DFT results

compound	space group	system	functional	remark	E_f [eV atom⁻¹]	experimental value
Hf5Mn4Co	P4/mmm	-	GGA-PBEsol	-	-0.21	-
RuPd3	Pm-3m	-	RPA@r²SCAN	-	0.18	-
In2Ga2NSb3	P4mm	-	HSE	doubtful: it includes the strain energy of another functional's geometry	0.32	-
Ca2BiI	P3m1	-	SCAN	-	-1.31	-
BaPd3O4	Cmmm	-	GGA-PBEsol	-	-0.91	-
YRuO3	Pnma	-	GGA-PBEsol	-	-2.30	-
TaMoN2	Pmm2	Pmm2 order with 17% unlike pairs	LDA	doubtful: it includes the strain energy of another functional's geometry	-1.15	-
Cs2PdTe2	Immm	-	GGA-PBEsol	-	-0.82	-
As2O5	C2/c	-	MACE-MPA-0 (machine-learned potential)	-	-1.19	As2O5 (P212121): formation enthalpy -217.9 kcal/mol (291 K)
Y3As2	R-3m	-	HSE	-	-1.37	-
TaNbRu2Ni4	Pmm2	-	MACE-MPA-0 (machine-learned potential)	-	-0.28	-
CaHfN2	I4_1/amd	-	r²SCAN+SOC	doubtful: it includes the strain energy of another functional's geometry	-1.70	-
ZnSe	P6_3/mmc	-	RPA@r²SCAN	-	-0.59	ZnSe (F-43m): formation enthalpy -163 kJ/mol (298 K)
C6H8B2O4	P-1	-	r²SCAN+D3(BJ)	-	-0.77	-
Ag2PtF6	P-3m1	-	GGA-PBEsol	-	-1.16	-
Cd2SnS3	C2/m	C2/m configuration	vdW-DF3-opt2	doubtful: it includes the strain energy of another functional's geometry	-0.62	-
SrNiGa3	I4mm	-	GGA-PBEsol	-	-0.46	-
CaAl2SiO6	Cc	-	GGA-PBEsol	-	-3.09	CaAl2SiO6 (pyroxene, C2/c): formation enthalpy -3280.3 kJ/mol (298.15 K)
YCr2Ge2	I4/mmm	-	GGA-PBEsol	-	-0.41	-
BaLaAlO4	I4mm	-	SevenNet-l3i5 (machine-learned potential)	doubtful: it relaxed to a cell whose proportions differ from the given one's by over 8%	-3.05	-
CdZn7	Fm-3m	-	HSE	-	0.08	-
Fe3Mn2Pt4Ni3	P2/m	-	GGA-PBEsol	doubtful	-0.14	-
TaNbSe8	P422	-	AM05	-	-0.55	-
BaPbHgO2Cl2	Cm	-	HSE	-	-1.61	-